Simulation summary

Within derived from HSE06 and from an estimate of the branch point (r2SCAN+rVV10), Tl2BeIn4F8 in P-4n2 is found to have a shifted branch point energy EBP measured from the valence band edge of 0.26 eV.